r2SCAN meta-GGA gives Ti4CN3 (Pmmm) (at 3 GPa) a V/N of 9.5 Å3/atom. GGA-PBE gives Co3ZnF8 (P2/m) (uniaxial [010] strain of -3%) a V/N of 12.0 Å3/atom.